Calculated properties

ordered Cs1.5Rb0.5S (space group P-4m2, #115) / PBEsol / bulk modulus B 16 GPa
ordered SrTe0.75S0.25 (space group Pm-3m, #221) / PBEsol / bulk modulus B 38 GPa
TaMoPt4 (space group Pmmm) / HSE06 / bulk modulus B 295 GPa
Zn2SnSe3S (space group Cm, #8) / PET-OMat-S (machine-learned potential) / bulk modulus B 31 GPa